Simulation summary

With r2SCAN meta-GGA, we obtain for an O atom (bonded to 1 In and 2 Ga; 3.07 Å from the defect) at an O vacancy (charge +2; the missing O was bonded to 2 In and 1 Ga; nearest metals In at 1.9 Å, In at 2.3 Å, Ga at 2.6 Å, Ga at 3.1 Å and In at 3.2 Å) in amorphous indium gallium oxide with an atomic In:Ga ratio of 1:1 (remark: such values missed their lab check; a learned potential made the glass) a C_Q(¹⁷O) of 5.82 MHz and an asymmetry parameter of the nuclear quadrupole interaction of 0.28.
Calculations on an O atom (of a hydroxyl; neighbours Ga at 1.86 Å (which has 5 O), In at 2.16 Å (5 O); H at 1.026 Å; 1.03 Å from the defect) at interstitial H (charge +1; as a hydroxyl; nearest metals In at 2.3 Å, Ga at 2.4 Å, Ga at 2.7 Å, In at 3.0 Å and In at 3.2 Å) in amorphous indium gallium oxide with an atomic In:Ga ratio of 2:1 with HSE06 on r2SCAN geometries (remark: such values missed their lab check; a learned potential made the glass; the sign means little, as η is near 1) yield a C_Q(¹⁷O) of -3.88 MHz and an asymmetry parameter of the nuclear quadrupole interaction of 0.94.
With HSE06 on r2SCAN geometries, we obtain for an O atom (bonded to 3 Ga; 3.00 Å from the defect) at interstitial H (charge +1; as a hydroxyl; nearest metals Ga at 2.3 Å, Ga at 2.4 Å, Ga at 2.7 Å, Ga at 2.7 Å and Ga at 3.0 Å) in amorphous Ga2O3 (a-Ga2O3) (remark: such values missed their lab check; a learned potential made the glass) a C_Q(¹⁷O) of 4.66 MHz.
With LAK on r2SCAN geometries, we obtain for an O atom (bonded to 3 In and 1 Zn at 2.01 to 2.18 Å) in amorphous In-Ga-Zn oxide (In:Ga:Zn = 10:1:1) (defect-free, quenched sample 7) (remark: such values missed their lab check; a learned potential made the glass; the sign means little, as η is near 1) a C_Q(¹⁷O) of 2.47 MHz.